First-principles data

crystal & symmetry & functional & computed band gap Eg [eV] \\
\hline
ordered PbZr0.5Ti0.5O3 & Pmm2, orthorhombic & PBE & 2.42 \\